Computed values

Formula, Case, Theory, Remark, (+4/+3) charge transition level above the a-In2O3 VBM [eV], (+3/+1) charge transition level above the a-In2O3 VBM [eV], (+3/0) charge transition level above the a-In2O3 VBM [eV]
Cu_In with added H near the a-HfO2/a-In2O3 interface, 3.2 Å from interface 1 on the amorphous In2O3 side, HISS, one site in one model; includes a wider rearrangement of the stack; involves a charge at which the stack's own anions bond to each other; its depth differs with its charge; not checked against measurements, 1.16, 1.81, 1.70